First-principles data

| Compound | Case | Functional | Remark | Average S-Si distance in the surface bonds [angstrom] | Mean Bader (QTAIM) charge of a molecule's largest adsorbed fragment [e] | Change in the surface-normal dipole moment per cell compared with the uninhibited surface, positive if its positive end is on the vacuum side [e Å] |
|---|---|---|---|---|---|---|
| a-Si3N4 with an areal density of 4.3 per nm² for NH2 and 4.3 per nm² for NH | inhibitor layer of hexanethiol (bound by HexSH → C6H13S* + H*, opening a bond of the surface), inhibitor coverage 0.9 nm⁻² (molecules), 1.16 nm² cell | r²SCAN+rVV10 | one patch of a glass that a learned potential made; sensitive to the site; the slab has a lower form; this layer may not form | 2.16 | -0.74 | 0.02 |